Calculated properties

We ran PBEsol on W5Ta4 (C2/m) (remark: without LO-TO splitting) and found that its highest optical phonon frequency at Γ is 204 cm⁻¹.
We ran HSE06 on Nb2WMo (P4mm) (remark: without LO-TO splitting) and found that its highest optical phonon frequency at Γ is 265 cm⁻¹.
When YP$_{5}$ (P2$_{1}$/m, no. 11) (+1.6% uniaxial strain along [010], other dimensions held) is calculated with HSE06 (remark: without LO-TO splitting), the highest optical phonon frequency at Γ is 514 cm⁻¹.
When BaCo$_{2}$Si$_{2}$ (I4/mmm, no. 139) is calculated with PET-OMat-S (machine-learned potential) (remark: without LO-TO splitting), the highest optical phonon frequency at Γ is 385 cm⁻¹.
We ran PBEsol on ScAuS2 (R-3m) (remark: without LO-TO splitting) and found that its highest optical phonon frequency at Γ is 419 cm⁻¹.
When CdHgZn2Se4 (P-42m) (+4.5% shear strain between [110] and [001]) is calculated with Stillinger-Weber (force field) (remark: without LO-TO splitting), the highest optical phonon frequency at Γ is 313 cm⁻¹.
When Pb2SiS4 (P21/m) is calculated with vdW-DF2 (remark: without LO-TO splitting), the highest optical phonon frequency at Γ is 482 cm⁻¹.
When C15 TaV$_{2}$ (-1% uniaxial strain along [110]) is calculated with PBEsol (remark: without LO-TO splitting), the highest optical phonon frequency at Γ is 373 cm⁻¹.
We ran HSE12s+SOC on Ba$_{2}$TlSbO$_{6}$ (I4/m, no. 87) (at 12 GPa) (remark: without LO-TO splitting) and found that its highest optical phonon frequency at Γ is 844 cm⁻¹.
We ran optPBE-vdW on B2 RhAl (Pm$\bar{3}$m, no. 221) (+1% biaxial strain in the (111) plane) (remark: without LO-TO splitting) and found that its highest optical phonon frequency at Γ is 277 cm⁻¹.
When Ga$_{3}$Al$_{4}$As$_{7}$ (R3m, no. 160) is calculated with r²SCAN (remark: without LO-TO splitting), the highest optical phonon frequency at Γ is 388 cm⁻¹.
We ran PET-OMat-S+D3(BJ) (machine-learned potential) on GaSbSSe3 (P1) (remark: without LO-TO splitting) and found that its highest optical phonon frequency at Γ is 339 cm⁻¹.
When TaNi (P4/nmm, no. 129) is calculated with r²SCAN (remark: without LO-TO splitting), the highest optical phonon frequency at Γ is 226 cm⁻¹.
We ran PET-MAD-S 1.6 (machine-learned potential) on alpha-Ti (+1.2% biaxial strain in the (10-10) plane) (remark: without LO-TO splitting) and found that its highest optical phonon frequency at Γ is 172 cm⁻¹.
When CaYIrRh$_{3}$ (R3m, no. 160) is calculated with CHGNet 0.3.0 (machine-learned potential) (remark: without LO-TO splitting), the highest optical phonon frequency at Γ is 200 cm⁻¹.
When LuCu$_{4}$In (F$\bar{4}$3m, no. 216) (+3.6% biaxial strain in the (001) plane) is calculated with HSE06 (remark: without LO-TO splitting), the highest optical phonon frequency at Γ is 244 cm⁻¹.